## gas-phase electron-impact dissociative ionization e + SiH3F → SiH2F⁺ + H + 2e
B2GP-PLYP-D3(BJ)//ωB97X-D3(BJ) results
remark: not checked against measurements
minimum energy thermochemically required for the reaction at 0 K: 11.93 eV